{"formula": "SnGeSi2O8", "sg": "C2", "xc": "MACE-MPA-0 (machine-learned potential)", "cell volume per atom [Å3/atom]": 16.8}
{"formula": "Sr3HfTi2O9", "sg": "Cmmm", "case": "-1% biaxial strain in the (001) plane", "xc": "PBEsol", "cell volume per atom [Å3/atom]": 12.3}
{"formula": "ordered GaSe0.5S0.5", "sg": "P6_3mc", "case": "-1.5% biaxial strain in the (0001) plane", "xc": "PET-MAD-S 1.6+D3(BJ) (machine-learned potential)", "strain energy per atom [meV atom⁻¹]": 4.539, "average in-plane stress (σ_xx + σ_yy)/2 (tensile > 0) [GPa]": -2.185}
{"formula": "BaZrPCl", "sg": "R3m", "xc": "PBEsol", "formation enthalpy [eV/atom]": -1.32}